Computed values

| compound | space group | method | result |
|---|---|---|---|
| AsS2 | P2_1 | r²SCAN+rVV10 and r²SCAN | elastic tensor component C46 -1.3 GPa |
| ZnBeTe2 | Cm | r²SCAN+rVV10 and r²SCAN | elastic tensor component C46 7.6 GPa |
| MoO3 | Pna21 | r2SCAN meta-GGA | elastic tensor component C11 72.2 GPa; elastic tensor component C12 -1.1 GPa; elastic tensor component C13 20.9 GPa; elastic tensor component C22 51.3 GPa; elastic tensor component C23 -0.6 GPa; elastic tensor component C33 164 GPa |
| Be2Sn2AsP3 | C2 | r2SCAN meta-GGA | elastic tensor component C11 144 GPa; elastic tensor component C12 50.4 GPa; elastic tensor component C13 33.4 GPa; elastic tensor component C22 128 GPa; elastic tensor component C23 51.6 GPa; elastic tensor component C33 144 GPa |
| Cd2SnSiP4 | I-4 | r2SCAN meta-GGA | elastic tensor component C16 0.8 GPa |
| Sr2YAlS5 | Cmc2_1 | r2SCAN meta-GGA | elastic tensor component C44 24.0 GPa; elastic tensor component C55 38.6 GPa; elastic tensor component C66 33.6 GPa |
| Al2CO | P-4m2 | r2SCAN meta-GGA | elastic tensor component C11 351 GPa; elastic tensor component C12 71.9 GPa; elastic tensor component C13 126 GPa; elastic tensor component C33 179 GPa; elastic tensor component C44 146 GPa; elastic tensor component C66 97.2 GPa |
| ullmannite-type IrSbSe | - | r2SCAN meta-GGA | elastic tensor component C11 293 GPa; elastic tensor component C12 67.9 GPa; elastic tensor component C44 77.6 GPa |
| Ca3SiO5 | P6_3mc | r2SCAN meta-GGA | elastic tensor component C11 211 GPa; elastic tensor component C12 82.1 GPa; elastic tensor component C13 61.3 GPa; elastic tensor component C33 141 GPa; elastic tensor component C44 49.7 GPa |
| ZnInAlSe4 | I-4 | r²SCAN+rVV10 and r²SCAN | elastic tensor component C16 -1.6 GPa |
| La2AgCuO2Te2 | P-4m2 | r2SCAN meta-GGA | elastic tensor component C11 137 GPa; elastic tensor component C12 45.8 GPa; elastic tensor component C13 48.9 GPa; elastic tensor component C33 81.6 GPa; elastic tensor component C44 4.0 GPa; elastic tensor component C66 38.5 GPa |
| BaMg3TiN4 | Cm | r2SCAN meta-GGA | elastic tensor component C46 -3.7 GPa |
| SrCaNiWO6 | Pc | r²SCAN+U and HSE06 | elastic tensor component C11 255 GPa; elastic tensor component C12 108 GPa; elastic tensor component C13 113 GPa; elastic tensor component C22 240 GPa; elastic tensor component C23 106 GPa; elastic tensor component C33 254 GPa |
| Mg4MnTe4Se | I-4 | r²SCAN+rVV10 and HSE06 | elastic tensor component C16 5.5 GPa |
| SeS | P212121 | r²SCAN+rVV10 and r²SCAN | elastic tensor component C44 10.9 GPa; elastic tensor component C55 9.7 GPa; elastic tensor component C66 7.3 GPa |
| LiBrO4·3H2O | P6_3mc | r²SCAN+rVV10 and r²SCAN | elastic tensor component C11 63.3 GPa; elastic tensor component C12 24.5 GPa; elastic tensor component C13 12.0 GPa; elastic tensor component C33 34.7 GPa; elastic tensor component C44 12.0 GPa |
| CsAs4F13 | I-4 | r2SCAN meta-GGA | elastic tensor component C16 -1.9 GPa |
| MgZrNi2Bi2 | I-42d | r2SCAN meta-GGA | elastic tensor component C11 184 GPa; elastic tensor component C12 57.3 GPa; elastic tensor component C13 54.5 GPa; elastic tensor component C33 181 GPa; elastic tensor component C44 54.7 GPa; elastic tensor component C66 50.7 GPa |
| BaAg2SiSe2S2 | C2 | r²SCAN+rVV10 and r²SCAN | elastic tensor component C11 60.0 GPa; elastic tensor component C12 38.2 GPa; elastic tensor component C13 24.5 GPa; elastic tensor component C22 104 GPa; elastic tensor component C23 46.2 GPa; elastic tensor component C33 62.6 GPa |
| Lu7YO12 | I2_12_12_1 | r2SCAN meta-GGA | elastic tensor component C11 245 GPa; elastic tensor component C12 120 GPa; elastic tensor component C13 120 GPa; elastic tensor component C22 244 GPa; elastic tensor component C23 120 GPa; elastic tensor component C33 246 GPa |
| ScInSeS | R3m | r2SCAN meta-GGA | elastic tensor component C11 78.9 GPa; elastic tensor component C12 20.4 GPa; elastic tensor component C13 9.6 GPa; elastic tensor component C33 50.5 GPa; elastic tensor component C44 11.6 GPa; elastic tensor component C14 -1.0 GPa |
| TeS2 | C2 | r²SCAN+rVV10 and r²SCAN | elastic tensor component C46 -9.4 GPa |
| AgCuIn2S4 | I-4 | r2SCAN meta-GGA | elastic tensor component C16 0.7 GPa |
| Pr3Si2O7Cl3 | P21 | r2SCAN meta-GGA | elastic tensor component C46 2.6 GPa |
| CaMn2SnO6 | R3 | r²SCAN+U and HSE06 | elastic tensor component C15 9.9 GPa |
| SrCa3V4O12 | Pm | r²SCAN+U and HSE06 | elastic tensor component C44 93.3 GPa; elastic tensor component C55 117 GPa; elastic tensor component C66 110 GPa; elastic tensor component C15 0.4 GPa; elastic tensor component C25 0.6 GPa; elastic tensor component C35 1.2 GPa |
| Zn2VIO7 | Pc | r2SCAN meta-GGA | elastic tensor component C11 148 GPa; elastic tensor component C12 72.3 GPa; elastic tensor component C13 53.2 GPa; elastic tensor component C22 112 GPa; elastic tensor component C23 51.2 GPa; elastic tensor component C33 113 GPa |
| Mg4SiS6 | Cc | r2SCAN meta-GGA | elastic tensor component C46 0.8 GPa |
| Ga2SeS2 | Cc | r2SCAN meta-GGA | elastic tensor component C46 -2.1 GPa |
| MnPtSbO6 | Pc | r²SCAN+U and HSE06 | elastic tensor component C11 246 GPa; elastic tensor component C12 184 GPa; elastic tensor component C13 181 GPa; elastic tensor component C22 242 GPa; elastic tensor component C23 180 GPa; elastic tensor component C33 431 GPa |
| Nd2AlO3N | I4mm | r2SCAN meta-GGA | elastic tensor component C11 334 GPa; elastic tensor component C12 106 GPa; elastic tensor component C13 136 GPa; elastic tensor component C33 302 GPa; elastic tensor component C44 132 GPa; elastic tensor component C66 136 GPa |
| BaHgSe2 | Pmc21 | r²SCAN+rVV10 and r²SCAN | elastic tensor component C11 64.4 GPa; elastic tensor component C12 26.3 GPa; elastic tensor component C13 23.1 GPa; elastic tensor component C22 55.1 GPa; elastic tensor component C23 29.9 GPa; elastic tensor component C33 56.7 GPa |